Computed values

Crystal & Symmetry & Case & Functional & Remark & Result \\
\hline
monoclinic hafnium(IV) oxide & P2₁/c & nitrogen interstitial next to the hydrogen interstitial, μ_tot(q = -1) = 1 μB, μ_tot(q = -2) = 0 μB, q = -2 in a metastable atomic configuration & HISS & one charge is never the lowest (negative U); the same atoms are lower as another defect; such values missed their lab check & Franck–Condon energy EFC in final charge state -1, from the ground-state geometry of initial charge state -2 1.69 eV; Huang–Rhys factor in charge state -1, starting from the geometry of charge state -2 51; effective phonon energy at charge -1, -1/-2 configuration coordinate 29 meV; Franck–Condon energy EFC in final charge state -2, from the ground-state geometry of initial charge state -1 1.83 eV; Huang–Rhys factor in charge state -2, starting from the geometry of charge state -1 57; effective phonon energy at charge -2, -1/-2 configuration coordinate 29 meV \\
gallium mononitride & - & nitrogen vacancy, total spin moment of 0 μB in the +1 charge state and 1 μB in the 0 charge state & HISS & from an extrapolated curve; such values missed their lab check & Franck–Condon energy EFC in final charge state 0, from the ground-state geometry of initial charge state +1 0.81 eV; Huang–Rhys factor in charge state 0, starting from the geometry of charge state +1 27 \\
4H-carborundum & - & carbon vacancy next to an arsenic atom occupying a silicon lattice site, Si_h–C_k site pair, total magnetization 1 μ_B (q = 0) and 0 μ_B (q = -1) & r2SCAN & such values missed their lab check & Franck–Condon energy EFC in final charge state 0, from the ground-state geometry of initial charge state -1 0.51 eV; Huang–Rhys factor in charge state 0, starting from the geometry of charge state -1 16; effective phonon energy at charge 0, 0/-1 configuration coordinate 27 meV; Franck–Condon energy EFC in final charge state -1, from the ground-state geometry of initial charge state 0 0.50 eV; Huang–Rhys factor in charge state -1, starting from the geometry of charge state 0 12; effective phonon energy at charge -1, 0/-1 configuration coordinate 36 meV \\
low quartz (silicon(IV) oxide) & - & hydrogen interstitial next to an arsenic atom occupying a silicon lattice site, total spin moment of 0 μB in the 0 charge state and 1 μB in the -1 charge state & r2SCAN & it has rearranged away from the named sites; one charge is never the lowest (negative U); from an extrapolated curve; such values missed their lab check & Franck–Condon energy EFC in final charge state -1, from the ground-state geometry of initial charge state 0 3.29 eV \\
elemental silicon & - & substitutional magnesium, total spin moment of 2 μB in the 0 charge state and 1 μB in the -1 charge state & r2SCAN & the spin is unsure; such values missed their lab check & Franck–Condon energy EFC in final charge state 0, from the ground-state geometry of initial charge state -1 0.07 eV; Huang–Rhys factor in charge state 0, starting from the geometry of charge state -1 3.4; effective phonon energy at charge 0, 0/-1 configuration coordinate 21 meV; Franck–Condon energy EFC in final charge state -1, from the ground-state geometry of initial charge state 0 0.06 eV; Huang–Rhys factor in charge state -1, starting from the geometry of charge state 0 2.2; effective phonon energy at charge -1, 0/-1 configuration coordinate 25 meV \\
sapphire (aluminum(III) oxide) & - & phosphorus atom occupying an oxygen lattice site, total spin moment of 1 μB in the +4 charge state and 0 μB in the +3 charge state & HSE06 & it has rearranged away from the named sites; an unsure charge correction; such values missed their lab check & Franck–Condon energy EFC in final charge state +4, from the ground-state geometry of initial charge state +3 1.66 eV; Huang–Rhys factor in charge state +4, starting from the geometry of charge state +3 31; effective phonon energy at charge +4, +4/+3 configuration coordinate 46 meV; Franck–Condon energy EFC in final charge state +3, from the ground-state geometry of initial charge state +4 1.74 eV; Huang–Rhys factor in charge state +3, starting from the geometry of charge state +4 29; effective phonon energy at charge +3, +4/+3 configuration coordinate 53 meV \\
β-trisilicon tetranitride & P6₃/m & oxygen interstitial next to the hydrogen interstitial, μ_tot(q = -2) = 1 μB, μ_tot(q = -3) = 0 μB, q = -2 in a metastable atomic configuration & r2SCAN & one charge is never the lowest (negative U); the pair isn't bound at some charges; such values missed their lab check & Franck–Condon energy EFC in final charge state -2, from the ground-state geometry of initial charge state -3 0.97 eV; Huang–Rhys factor in charge state -2, starting from the geometry of charge state -3 15; effective phonon energy at charge -2, -2/-3 configuration coordinate 56 meV; Franck–Condon energy EFC in final charge state -3, from the ground-state geometry of initial charge state -2 1.64 eV; Huang–Rhys factor in charge state -3, starting from the geometry of charge state -2 21; effective phonon energy at charge -3, -2/-3 configuration coordinate 75 meV \\
indium gallium zinc oxide & P2/m & gold atom occupying a gallium lattice site, ordered cations, spin moment of 1 μB in the +1 charge state and 0 μB in the 0 charge state & HISS & such values missed their lab check & Franck–Condon energy EFC in final charge state +1, from the ground-state geometry of initial charge state 0 0.96 eV; Huang–Rhys factor in charge state +1, starting from the geometry of charge state 0 30; effective phonon energy at charge +1, +1/0 configuration coordinate 26 meV; Franck–Condon energy EFC in final charge state 0, from the ground-state geometry of initial charge state +1 1.03 eV; Huang–Rhys factor in charge state 0, starting from the geometry of charge state +1 28; effective phonon energy at charge 0, +1/0 configuration coordinate 32 meV \\